formula	case	theory	remark	result
surface reaction CH₂C(O)CHCHCHCH(ads) + O(ads) → CHCHCHCHC(CH)O(ads) + OH(ads) on Ir(211)	-	RPBE//rev-vdW-DF2	not checked against measurements	surface reaction energy ΔE, each adsorbate in its own cell 0.14 eV
amorphous SiO₂ surface with an OH density of 4.1 nm⁻²	etch step (*O)3Si(OH) + HCl(g) + H2O(g) → (*O)3SiCl + H2O(g) + H2O(g) (HCl replacing OH, with H2O as the proton's relay), initial Si site coordination: 4 O at 1.59/1.61/1.64/1.65 Å, A_cell = 1.45 nm²	HSE06-D3(BJ)//r²SCAN+rVV10	not checked against measurements; one patch of a glass that a learned potential made; one site of one small amorphous model; the surface is metastable, as it has a lower form	energy of the separated products relative to the separated reactants 0.47 eV; best-site net reaction energy including product desorption, relative to the separated reactants 0.34 eV; energy of reaction from the isolated reactants to the adsorbed products, without desorption -0.24 eV; E_des,total (both gaseous products) 0.71 eV
*CH₃CNHC → *CH₃CNC + *H over Rh(111)	-	optB88-vdW//rev-vdW-DF2	not checked against measurements	surface reaction energy ΔE, each adsorbate in its own cell 0.11 eV
reaction MoO2(acac)2* → MoO2(acac)* + acac* on Mo(321)	acac: acetylacetonate	rev-vdW-DF2	this method puts whole depositions too far uphill	surface reaction energy ΔE, each adsorbate in its own cell -2.35 eV
SiClCH₃* dissociation to CH₃* and SiCl* on the silicon-terminated (021) surface of C49-phase TiSi₂ (a < c < b setting)	-	optB88-vdW//rev-vdW-DF2	not checked against measurements	surface reaction energy ΔE, each adsorbate in its own cell -0.32 eV
reaction cyclo[C(CCH)CCHCHCH]* → cyclo[C(C)CCHCHCH]* + CH* on Ni/Si-terminated NiSi(111)	-	rev-vdW-DF2	not checked against measurements; the surface itself rearranges	surface reaction energy ΔE, each adsorbate in its own cell 0.37 eV
reaction Sc(CH3CH(CH2)CH3)Cp2* + H* → ScCp2* + CH3CH(CH3)CH3* on Al/Sc-terminated Al3Sc(111)	-	rev-vdW-DF2	this method puts whole depositions too far uphill; a pose with a barely broken bond is lower	surface reaction energy ΔE, each adsorbate in its own cell -0.81 eV
the reaction CCCHCHO* + O* → CCCHCO* + OH* on Cu(111)	-	r²SCAN+rVV10//rev-vdW-DF2	not checked against measurements	surface reaction energy ΔE, each adsorbate in its own cell 0.21 eV
loss of one I atom from adsorbed MoI₂ to the surface, forming MoI* and I*, on Si-terminated MoSi₂(112) in the tetragonal phase	-	r²SCAN+rVV10//rev-vdW-DF2	this method puts whole depositions too far uphill	surface reaction energy ΔE, each adsorbate in its own cell 0.21 eV
clean Si(001)-2x1 with its in-plane lattice constant changed by −1.5%	reaction Ge (adatom) + Si (top layer) → Ge (top layer) + Si (adatom) (an adatom's exchange into the top layer), 2.29 nm² supercell	RPBE//r²SCAN+rVV10	not checked against measurements; a bare dimer is flat rather than buckled in some state	net energy change on reaction, ΔE 0.35 eV
Ti(N(CH₃)₂)(NH)* + H* → Ti(NH)* + HN(CH₃)₂* on the N/Ti-terminated TiN(100) surface	-	optB88-vdW//rev-vdW-DF2	this method puts whole depositions too far uphill	surface reaction energy ΔE, each adsorbate in its own cell 1.03 eV
the reaction CHC* → CH* + C* on Ru(0001) precovered with 3.9 N per nm²	1.02 nm² cell	optB88-vdW//rev-vdW-DF2	not checked against measurements; the layer rearranges into a higher form than its reference, and a lower one may exist; the search may have missed a lower arrangement of the layer	surface reaction energy ΔE, each adsorbate in its own cell 0.33 eV
Cu₂O(100) with 5.6×10¹⁴ cm⁻² bridging OH (copper native oxide model)	reaction O-H* + Ru(cymene)(chd) → O-Ru(cymene)(chd·H)* (Ru(cymene)(chd) = (1,3-cyclohexadiene)(p-cymene)ruthenium), surface cell area 1.43 nm²	HSE06-D3(BJ)//r²SCAN+rVV10	not checked against measurements	reaction energy before product desorption, relative to the separated reactants -0.37 eV
bare AlN(10-10)	etch step *AlBr + HBr(g) → *AlBr-Br + H (on 1 N) (HBr splitting its H-Br bond; once the site has reacted with 1 HBr), 0.93 nm² cell	rev-vdW-DF2//r²SCAN+rVV10	not checked against measurements; other bonds change too; the product isn't quite the equation's	energy of the product state with respect to the non-interacting reactants -2.91 eV
otherwise H-passivated Si(001)-2×1 surface	reaction Si2H5* + H* → SiH2* + SiH4(g) (elimination from an adsorbed fragment; the group's SiH3 leaves with the other site's H) at neighbouring atoms of two dimers in one row (Si-Si2H5 and Si-H), 2.36 nm² supercell	HSE06-D3(BJ)//r²SCAN+rVV10 with a CCSD(T) cluster correction	not checked against measurements	reaction energy including product desorption 1.30 eV; pre-desorption reaction energy (to adsorbed products) 1.01 eV; energy needed to release the adsorbed product into the gas phase 0.29 eV
dissociation step *CH₂C(O)CHC(C)O → *CH₂C(O)CHCO + *C on the (0001) facet of Co	-	RPBE//rev-vdW-DF2	not checked against measurements	surface reaction energy ΔE, each adsorbate in its own cell 0.27 eV
SiFN(CH₃)₂_ad → SiN(CH₃)₂_ad + F_ad on IrSi (011) (Si-terminated, axes b < a < c)	-	RPBE//rev-vdW-DF2	not checked against measurements	surface reaction energy ΔE, each adsorbate in its own cell 0.45 eV
reaction Ta(N(CH3)2)2(NH)* → Ta(HN(CH3)2)(N(CH3)2)N* on N-terminated ε-TaN(10-11)	-	optB88-vdW//rev-vdW-DF2	this method puts whole depositions too far uphill	surface reaction energy ΔE, each adsorbate in its own cell 0.52 eV
amorphous Si₃N₄ with 4.3×10¹⁴ cm⁻² NH₂ and 4.3×10¹⁴ cm⁻² NH	reaction Mo(CO)6 → MoC6O6(NH2)* (in which the surface's Si-N bond parts, with what it took from the surface in brackets) at a full inhibitor layer of trichloro(propyl)silane (bound by Si(nPr)Cl3 + H* → SiC3H7Cl2* + HCl; 2.6 per nm²), less one molecule per cell,, surface cell area 1.16 nm²	r²SCAN+rVV10	not checked against measurements; its edge-sharing tetrahedra may be unusually reactive; one patch of a glass that a learned potential made; the slab has a lower form	reaction energy before product desorption, relative to the separated reactants 0.29 eV
amorphous HfO₂ surface with an OH density of 6.7 nm⁻²	reaction O-H* + Hf(MeCp)2Me(OMe) → O-Hf(MeCp)2(OMe)* + CH4 (Hf(MeCp)2Me(OMe) = methoxo(methyl)bis(methylcyclopentadienyl)hafnium) at a full inhibitor layer of acetylacetone (enol) (bound by Hacac + OH* → C5H7O2* + H2O; 3.3 per nm²), surface cell area 1.19 nm²	HSE06-D3(BJ)//r²SCAN+rVV10	not checked against measurements; a surface atom is drawn up, over an unknown barrier; one patch of a glass that a learned potential made; the separated products may be too high	reaction energy to the fully separated products, referenced to the separated reactants 0.20 eV
Au(111) with 5.2 Cl/nm² on the terrace	etch step *AuCl + *Cl → AuCl2(g) (the Au is an adatom, and takes Cl from the terrace), 1.16 nm² supercell	r²SCAN+rVV10	not checked against measurements; the open-shell product is less sure	net reaction energy after product desorption 2.12 eV; energy of the desorbed gaseous product relative to its adsorbed state 2.94 eV